| Formula | Space group | Method | Volume [Å^3/atom] |
|---|---|---|---|
| Ca2Pt9B5 | P3m1 | DFT-r2SCAN | 15 |